Ga₂PSb (P3m1) / PBE+D3 / density of states within about 0.2 eV of the Fermi level: 0.053 states/eV per atom
Ta₂AsP (Imm2), (001) biaxial strain, ε = -2% / PBE+SOC / density of states within about 0.2 eV of the Fermi level: 0.118 states/eV per atom
PtCu (P3m1), (0001) biaxial strain, ε = +2.25% / SCAN / density of states within about 0.2 eV of the Fermi level: 0.590 states/eV per atom
TiTaSi₄ (Amm2) / PBEsol / density of states within about 0.2 eV of the Fermi level: 0.433 states/eV per atom
ScVAs₃I₃ (Pm), +2.4% biaxial strain parallel to (001), zero out-of-plane strain / PBE+D3(BJ) / density of states within about 0.2 eV of the Fermi level: 0.518 states/eV per atom / spin polarisation near the Fermi level: 70.19 % / largest spin moment on one atom: 2.051 μB / energy relative to the unstrained cell: 6.960 meV/atom / mean in-plane stress, positive in tension: 1.596 GPa
cubic BaMoO₃, (110) biaxial strain, ε = +1% / vdW-DF-C09 (remark: doubtful: the k-mesh, or the interpolation on it, may be too coarse) / density of states within about 0.2 eV of the Fermi level: 0.383 states/eV per atom
Sr₂SmIn (Fm-3m) / WC / density of states within about 0.2 eV of the Fermi level: 3.437 states/eV per atom / mean Fermi velocity: 0.691 10⁵ m/s / spin polarisation near the Fermi level: 82.72 % / largest spin moment on one atom: 5.942 μB
VCr3C4 (Pmmm), on the lattice of VCr3N4 / PBE / density of states within about 0.2 eV of the Fermi level: 0.923 states/eV per atom / spin polarisation near the Fermi level: 43.93 % / largest spin moment on one atom: 1.254 μB